BaRuO$_{4}$ (space group I4$_{1}$/amd)
functional: HSE06
V/N: 18.9 Å³ per atom

NaHf$_{2}$N$_{3}$ (space group P-3m1)
functional: DD-PBE0
computed lowest direct band-gap energy E$_{dir}$: 3.623 eV

Nb4AlSn (space group I422)
functional: MS1
electronic DOS in a window of about ±0.2 eV centered on the Fermi energy: 0.839 states/eV per atom

TiSn3S8 (space group R-3m)
functional: PBEsol
V/N: 22.2 Å³ per atom

Zr3HfSe2Te6 (space group P2/m), +2.4% biaxial strain in the (010) plane, other dimensions held
functional: v2-sregTM
electronic DOS in a window of about ±0.4 eV centered on the Fermi energy: 0.244 states/eV per atom

Na$_{2}$ScH$_{5}$ (space group P4/mmm)
functional: r2SCAN
hole eff. mass (directional harmonic avg.): 0.905 m_0

In$_{3}$PAs$_{2}$ (space group Pm), Pm order with 50% unlike pairs
functional: HSE06
D$_{calc}$: 5.285 g/cc
mean NN distance: 2.595 Å
lattice parameter a: 7.394 Å
cell length b: 4.271 Å
lattice parameter c: 10.45 Å
angle between the a and c axes of the conventional cell: 90.01 °

LaSm$_{3}$N$_{4}$ (space group Pm-3m)
functional: HISS
magnetic moment per atom: 1.88 μB per atom